Within PBEsol, Sn substituting for Ga in Y3GaS6 (Cmc21) (1 in 4) is found to have a M_tot per cell of 1 μ_B and a highest spin moment of any atom of 0.191 μ_B.
A neutral Sb-on-Pt antisite in PtSiSb (Pbca) (24-atom cell) was studied in HSE06, where its calculated gap between the highest occupied and lowest unoccupied levels equals 0.000 eV.
Within LDA, CaMgInZn4 (I-4m2) (remark: doubtful: it includes the strain energy of another functional's geometry) is found to have an energy relative to the composition-weighted average of CaMg2Zn4 and CaIn2Zn4 in their I4/mmm forms of -30.94 meV per atom.
Within PET-MAD-S 1.6 (machine-learned potential), the (010) surface of ZrMoN2 (Pnma) (6.1 Å film) is found to have a specific surface energy of 2.47 J/m^2.
TaPtSi (P2_1/m) was studied in r2SCAN+SOC, where its volume per atom equals 15.4 Å^3/atom.
Within r2SCAN, the neutral point defect V_Al in Ca5Zn2Al (Fmmm) (calculated in a cell of 32 atoms) is found to have an electronic density of states near the Fermi level (within about 0.4 eV) of 0.817 states/eV per atom.
V5Cr (P6_3/mmc) was studied in PBEsol, where its volume per atom equals 13.0 Å^3/atom.
The neutral point defect Hf_Ta in HfZr2TaN4 (P-6m2) (calculated in a cell of 32 atoms) was studied in r2SCAN, where its average nearest-neighbor outward relaxation at the defect site equals 0.036 Å and its maximum host-atom displacement equals 0.036 Å.
Within PBEsol, Au3Sb2(11-20) surface (R-3m) (4.0 Å thick film) is found to have an electronic density of states near the Fermi level (within about 0.2 eV) of 0.476 states/eV per atom.
Within r2SCAN+D3(BJ)-ATM, YAgS2 (P3m1) is found to have a calculated E_gap of 2.48 eV.
Within SG4, the neutral point defect V_As in CaRhAsF (P4/nmm) (calculated in a cell of 32 atoms) is found to have an electronic density of states near the Fermi level (within about 0.4 eV) of 0.320 states/eV per atom.
Within r2SCAN, Ni2MoGe3(110) surface (Pmc2_1) (9.8 Å thick film) is found to have a specific surface energy of 1.86 J/m^2.